Q: What does sX-LDA give for the (010) face of SrMgH<sub>4</sub> (Cmc2<sub>1</sub>) (19.9 Å film)?
A: The IP is 5.35 eV.

Q: What does PBEsol give for the (010) face of YO<sub>2</sub> (C2/m) (7.4 Å film)?
A: The IP is 4.15 eV.

Q: What does WC give for sulfur-site chlorine (Cl<sub>S</sub>) in a sheet of strontium dithionate (SrS<sub>2</sub>O<sub>6</sub>) (12.5% Cl)?
A: The IP is 5.70 eV.

Task: estimate the EV93 result for the (11-20) face of Cd<sub>3</sub>Hg<sub>2</sub>STe<sub>4</sub> (R3m) (9.0 Å film).
Answer: IP 4.95 eV